Simulation summary

* Cu3Au-type Pt3Pb: HSE calculated band-gap energy 0.0 eV
* Fe2CoNi (Pmmm): SevenNet-l3i5 (machine-learned potential) formation enthalpy -0.1 eV/atom
* CsGdS2 (R-3m): HSE12s maximum site-projected spin moment 7.034 μ_B
* SrRhO (P42/mmc): TM density of states within about 0.4 eV of the Fermi energy 0.698 states/eV per atom
* ε1-Cu3Ge (Pmmn): GGA-PBEsol density of states within about 0.4 eV of the Fermi energy 0.271 states/eV per atom
* SnZnS2, sheet, two layers, turned 180°, S over a hollow: LDA (remark: doubtful) workfunction 3.6 eV
* Hf2Ta2InGa (P2/m), 1 + 1 superlattice: r²SCAN formation enthalpy -0.1 eV/atom
* LuOBr, atomically thin sheet, two layers, parallel, Br over O: r²SCAN+D3(BJ) IP 7.4 eV
* K2CAs2 (C2/m): r²SCAN formation enthalpy -0.1 eV/atom
* MoPt2 (Immm): GGA-PBEsol calculated band-gap energy 0.0 eV
* Ag2Zn2InGa (Pm): HSE average volume per atom 18 Å^3/atom
* TaNbMn2Ni4 (P4/mmm), 1 + 1 superlattice: GGA-PBEsol reflectance at 589 nm 60.43 %, RI at 589 nm 4.196, k at 589 nm 3.926, RI at 193 nm 0.983, k at 193 nm 2.431
* MgAlGaSe4 (P2), 2 + 2 superlattice: r²SCAN formation enthalpy -1.0 eV/atom
* TaPd2Ni (I4/mmm): r²SCAN density of states within about 0.4 eV of the Fermi energy 0.427 states/eV per atom
* Sc4CoZnAlGa (R-3m), 2 + 2 superlattice: SevenNet-0 (machine-learned potential) incompressibility 78 GPa
* K2RuI6 (Fm-3m): PBEsol+DMFT largest long-lived d-shell local moment in the paramagnetic state 1.746 μ_B, maximum short-time (τ = 0) d-shell moment 2.133 μ_B